Simulation summary

tetragonal MgRbAs in P4/nmm, no. 129 by PBEsol+D3 => theoretical band gap 1.2 eV
hexagonal InRe in P6/mmm, no. 191, on the lattice of MnIn by HSE06 => theoretical band gap 0.0 eV